Formula & Theory & Remark & Shortest Cd-O bond in the coordination sphere of the central atom [Å] & Longest Cd–O distance from central atom to ligand [Å] & Intrinsic atomic orbital partial charge on the central cadmium [e] & Bader charge of the central Cd atom [e] & Separation of the two central atoms [Å] \\
\hline
gaseous [Cd(OEt)2]2 & PBE0-D3(BJ) & - & 2.001 & 2.151 & 1.45 & 1.25 & 3.349 \\
gaseous [Cd(OH)2]2 & PBE0-D3(BJ) & a structure keeps a stray imaginary mode & 1.992 & 2.164 & 1.46 & 1.26 & 3.376 \\